[DFT-HSE06] InFe7CN (P42/mmc): max. atomic spin moment m_s = 3.169 μ_B
[DFT-PBEsol] VMg2O3 (Immm), -2% uniaxial strain along [010]: max. atomic spin moment m_s = 2.281 μ_B, strain energy per atom = 4.235 meV/atom, σ (uniaxial, tension positive) = -7.266 GPa
[DFT (LDA)] MnRhCl6 (C2), spins up-up-down: max. atomic spin moment m_s = 3.645 μ_B, relative total energy (ferromagnetic start = 0) = 2.801 meV per Mn atom
[HSE12s] Pt3CrTe8 (C2/m): max. atomic spin moment m_s = 3.367 μ_B
[HSE06+D3(BJ)] VMo3S7Se (P3m1), on the lattice of TaMo3S7Se: max. atomic spin moment m_s = 1.059 μ_B
[DFT-PBEsol] UNCl (P4/nmm), +2% uniaxial strain along [001]: max. atomic spin moment m_s = 1.545 μ_B, strain energy per atom = 0.535 meV/atom, σ (uniaxial, tension positive) = 0.608 GPa
[DFT-HSE06] ReTe2Cl12 (P-1): max. atomic spin moment m_s = 2.550 μ_B
[DFT-HSE06] GaCoNi2O6 (R3): max. atomic spin moment m_s = 1.624 μ_B
[rVV10] C4H10Br2CuN10 (P-1), at 4 GPa: max. atomic spin moment m_s = 0.515 μ_B
[DFT-HSE06] PrSCl (P4/nmm), +1.2% shear strain between [110] and [001]: max. atomic spin moment m_s = 1.906 μ_B
[DFT-HSE06] SnMnSr (P4/nmm), at 1 GPa: max. atomic spin moment m_s = 4.314 μ_B
[vdW-DF-cx] C10H24N2NiO6 (C2), at 3 GPa: max. atomic spin moment m_s = 1.561 μ_B